{"compound": "KCo2Se2", "space_group": "I4/mmm, #139", "method": "DFT (r2SCAN)", "strain at the best match to Fe(001) that keeps its symmetry [%]": 6.6, "smallest cell that fits Fe(001) within 2% [Å²]": 74, "strain at the best simple match to Fe(001) [%]": 6.6}
{"compound": "CuCo3SnSe5", "space_group": "P-4m2, #115", "method": "DFT (r2SCAN)", "strain at the best match to Fe(001) that keeps its symmetry [%]": 2.8, "smallest cell that fits Fe(001) within 2% [Å²]": 140, "strain at the best simple match to Fe(001) [%]": 2.8}
{"compound": "CrO", "space_group": "P42/mmc", "method": "DFT (r2SCAN)", "strain at the best match to Fe(001) that keeps its symmetry [%]": 2.6, "smallest cell that fits Fe(001) within 2% [Å²]": 131, "strain at the best simple match to Fe(001) that keeps its symmetry [%]": 2.6, "strain at the best simple match to Fe(001) [%]": 2.6}
{"compound": "Y2Mn2GaSi", "space_group": "P4mm, #99", "method": "DFT (r2SCAN)", "strain at the best match to Fe(001) that keeps its symmetry [%]": 0.7, "smallest cell that fits Fe(001) within 2% [Å²]": 16, "strain at the best simple match to Fe(001) that keeps its symmetry [%]": 0.7, "strain at the best simple match to Fe(001) [%]": 0.7}
{"compound": "PrMnSiH", "space_group": "P4/nmm, #129", "method": "DFT (r2SCAN)", "strain at the best match to Fe(001) that keeps its symmetry [%]": 0.8, "smallest cell that fits Fe(001) within 2% [Å²]": 16, "strain at the best simple match to Fe(001) that keeps its symmetry [%]": 0.8, "strain at the best simple match to Fe(001) [%]": 0.8}